Simulation summary

MnNi$_2$Cl$_6$ (C2/m, monoclinic) / HSE / theoretical energy band gap: 3.69 eV